crystal	symmetry	method	remark	result
tetragonal KMnCuAs2	I-4m2, #119	r2SCAN meta-GGA	-	total magnetic moment per atom 0.6 Bohr magnetons per atom
BaPbMgBr6	P-31c	r2SCAN+rVV10	-	Vzz at the Ba nucleus 0.79 ×10²¹ V/m²; EFG asymmetry parameter η at the Ba site 0.00; size of the Ba NMR quadrupolar coupling CQ 4.50 MHz; max. NQR freq. (Ba) 2.25 MHz; Vzz at the Pb nucleus 4.76 ×10²¹ V/m²; EFG asymmetry parameter η at the Pb site 0.00
TlLa2NiO6	P21/c	r2SCAN+U	-	energy above the convex hull 75 meV per atom; calculated density 7.86 g/cm3; ΔEf with SOC -2.336 eV/atom
orthorhombic BaSrCdSbP	Cmc2_1, #36	r2SCAN+rVV10	-	electron DOS mass mde 0.22 m0; CB effective density of states at 300 K 2.6e+18 cm⁻³; energy separation between the two lowest conduction bands 0.44 eV; hole effective mass mh* 0.44 m0; valence-band density-of-states effective mass 0.62 m0; NV (300 K) 1.2e+19 cm⁻³
Fe3Al	I4/mmm	r2SCAN meta-GGA	-	volume per atom 12 A^3/atom
hexagonal Ta6FeGa2	P-62m, #189	r2SCAN meta-GGA	metallic, and in good metals electrons carry most of the heat	bulk modulus divided by modulus of rigidity 1.99; longitudinal elastic wave velocity (vl) 4.87 km s⁻¹; shear-wave speed cs 2.67 km s⁻¹; average speed of sound 2.98 km s⁻¹; Debye temperature 348 K; theoretical minimum κL 0.88 W/(m·K)
FrNbOBr4	C2	r2SCAN+rVV10 shifted to the HSE06 gap	-	direct absorption onset at α = 1 μm⁻¹ 2.83 eV; calculated blueshift of the absorption onset from the bandgap 0.04 eV; direct absorption onset at α = 10 μm⁻¹ 2.97 eV; α_dir(589 nm) 0.00 per μm; photovoltaic efficiency limit of a 0.5 μm film from direct optical transitions 6.5 %
cubic ScCoNiIn	F-43m, #216	r2SCAN meta-GGA	-	volume per atom 15 A^3/atom
tetragonal Y3Pd12Sb	P4/mmm, #123	r2SCAN meta-GGA	-	per-atom electron population of the occupied Sb(5p) states 3.0; DOS-weighted average of E − EF over occupied Sb 5p states -4.97 eV
Rb3Ac2BiS6	C2/m	r2SCAN+rVV10	-	average volume of rubidium atoms by Bader partitioning 28.6 Å³; average volume of bismuth atoms by Bader partitioning 23.1 Å³; average volume of actinium atoms by Bader partitioning 25.1 Å³; average volume of sulfur atoms by Bader partitioning 35.6 Å³
monoclinic Rb2KUTe4	P2/m, #10	r2SCAN+rVV10	-	separation of the two highest valence bands in the VBM spin channel 0.21 eV
tetragonal Ca2Pd5Cu2Ag	P4/mbm, #127	r2SCAN meta-GGA	-	imaginary dielectric function ε2 (interband only) at 3 eV 11; imaginary dielectric function ε2 (interband only) at 5 eV 4.9